Calculated properties

When Fe8Ga2AlZn [P-1] is calculated with DFT (LDA) (remark: doubtful: it includes the strain energy of another functional's geometry), the E_mix (ref. Fe4GaAl and Fe4GaZn, both C2/m) is -5.399 meV per atom.